## (121) orthorhombic YTcRu surface in #74
r²SCAN results
surface formation energy: 2.00 J/m²

## orthorhombic Li3Mg2Cu3Ge2Si in #44
r2SCAN+rVV10 results
mass density: 4.60 g/cm³
E_hull (compound itself excluded from the hull): 60 meV atom⁻¹
cohesive energy per atom: 3.31 eV atom⁻¹
total DOS at the Fermi energy: 0.24 per eV per atom

## Ge3SeS5 in P31m
r2SCAN+rVV10 results
magnetization M: 0.00 μB per atom

## (11-2) monoclinic YZr5N4 surface in #12
r²SCAN results
vacuum work function: 3.01 eV

## MgZnF4 in I-4m2
DD-r2SCANH with spin-orbit coupling results
theoretical bandgap energy: 11.11 eV

## Sc3HfTiN5 in R3m
r2SCAN, from the optical spectrum results
plasma frequency of the Drude term: 4.85 eV

## (01-12) rhombohedral Ag3Au3Ta2Te8 surface in #160
r2SCAN+rVV10 results
remark: may be polar
surface formation energy: 0.49 J/m²

## tetragonal potassium cuprate(III) in #127, temperature: 300
r2SCAN+U results
r2SCAN+U Boltzmann-transport lattice thermal conductivity κ_l along the highest-κ direction at 300 K: 31.13 W m⁻¹ K⁻¹
r2SCAN+U BTE mean phonon thermal conductivity at 300 K neglecting phonon-isotope scattering: 12.65 W m⁻¹ K⁻¹
relative weight of four-phonon processes in the scattering of heat-conducting phonons at 300 K (r2SCAN+U Boltzmann transport): 19.1 %
thermal-conductivity-weighted median phonon mean free path Λ_50 at 300 K (Boltzmann transport, r2SCAN with Hubbard U): 12.9 nm
lattice thermal conductivity along the a axis at 300 K from the Boltzmann transport equation with r2SCAN+U: 3.13 W m⁻¹ K⁻¹
lattice contribution to the thermal conductivity along b at 300 K (Peierls–Boltzmann equation, r2SCAN with a Hubbard U correction): 3.13 W m⁻¹ K⁻¹